formula & system & functional & remark & log10 of the rate constant of the reaction from the adsorbed state in s⁻¹ (250 °C) \\
\hline
bare Co(0001) & reaction [C2H3O2]* + CoCp2 → C5H5* + [C2H3O2]Co(C5H5)* (CoCp2 = bis(cyclopentadienyl)cobalt) at a full inhibitor layer of acetic acid (bound by AcOH → C2H3O2* + ½ H2; 6.8 per nm²), less one molecule per cell,, 1.47 nm² cell, gas at 10 Pa & transition-state theory on rev-vdW-DF2//r2SCAN+rVV10 & not checked against measurements; an unconfirmed saddle; its electronic state is in doubt; with estimated vibrations & -5.3 \\
clean Ru(0001) & reaction [C5H9O2]* + HfCl4 → Cl* + [C5H9O2]HfCl3* at a full inhibitor layer of pivalic acid (bound by tBuCOOH → C5H9O2* + ½ H2; 3.8 per nm²), at a gas pressure of 10 Pa, in a 1.57 nm² simulation cell & transition-state theory on optB88-vdW//r2SCAN+rVV10 & not checked against measurements; from a constrained structure, not a true saddle; the top may be a constrained point on the way into the layer; with estimated vibrations & 1.5 \\
TiN(111) with 1 ML of O in the next N positions and H on 1/3 of the O, holding the O-MoOF$_3$* left by O-H* + MoOF$_4$ → O-MoOF$_3$* + HF & reaction MoOF3* + H2 → MoHF3(OH)*, at a gas pressure of 10 Pa, in a 0.93 nm² simulation cell & transition-state theory on optB88-vdW//r2SCAN+rVV10 & not checked against measurements; with estimated vibrations & -7.0 \\
clean Mo(110) & reaction Al(iBu)3 → Al(iBu)2* + iBu* (Al(iBu)3 = triisobutylaluminium) at a full inhibitor layer of butanethiol (bound by BuSH → C4H9S* + ½ H2; 5.9 per nm²), less one molecule per cell,, at a gas pressure of 10 Pa, in a 1.54 nm² simulation cell & transition-state theory on rev-vdW-DF2//r2SCAN+rVV10 & not checked against measurements; a surface atom is drawn up, over an unknown barrier; from a constrained structure, not a true saddle; with estimated vibrations & -45.4 \\